formula	functional	remark	n-type barrier height [eV]	p-type barrier height [eV]
Fm-3m VN(100) on P-3m1 MgAl2C2(0001)	r2SCAN+rVV10 with HSE06 band edges	this method failed a lab check: a barrier's change between two metals on one substrate	1.76	0.771
AlP(001)–Ca interface	r2SCAN with HSE06 band edges	this method failed a lab check: a barrier's change between two contacts on one III–V crystal; this method failed a lab check: a barrier's change between two nitrides or other such compounds on Si or Ge	0.0329	2.22
Fm-3m Pt(100) on Pm-3m TlCl(100)	r2SCAN+rVV10 with HSE06 band edges	this method failed a lab check: a barrier's change between two metals on one substrate	1.10	1.17
P63/mmc C(0001)/P-3m1 SnS2(0001) stack	r2SCAN+rVV10 with HSE06 band edges	this method failed a lab check: a barrier's change between two metals on one substrate	0.257	2.03
Im-3m Ta(110)/R-3c AlF3(01-12) stack	r2SCAN+rVV10 with HSE06 band edges	this method failed a lab check: a barrier's change between two metals on one substrate	3.19	7.56
Pm-3m SrTl(111) on Fm-3m BaF2(111)	r2SCAN+rVV10 with HSE06 band edges	this method failed a lab check: a barrier's change between two metals on one substrate	2.54	6.29
Pm-3m SmRh(110)/Fm-3m CaO(100) stack, fit 2	r2SCAN+rVV10 with HSE06 band edges	this method failed a lab check: a barrier's change between two metals on one substrate; 4f levels left out	1.69	3.62
Fm-3m Au(100) on I-4 ZnGa2Se4(001)	r2SCAN+rVV10 with HSE06 band edges	this method failed a lab check: a barrier's change between two metals on one substrate	1.49	0.934
C2/m CuAl(10-1)/R-3m RbHoO2(10-14) stack	r2SCAN+rVV10 with HSE06 band edges	this method failed a lab check: a barrier's change between two metals on one substrate; 4f levels left out	0.941	4.12
P63/mmc Zr(10-10)/P4/nmm WO3(001) stack	r2SCAN+rVV10 with HSE06 band edges	this method failed a lab check: a barrier's change between two metals on one substrate	-0.843	2.51
P-6m2 WC(10-10)/F-43m GaSb(100) stack	r2SCAN+rVV10 with HSE06 band edges	this method failed a lab check: a barrier's change between two metals on one substrate	0.584	0.0299
Fm-3m ScSe(100) on P42/mnm FeGa3(001)	r2SCAN+rVV10 with HSE06 band edges	this method failed a lab check: a barrier's change between two metals on one substrate	0.559	0.362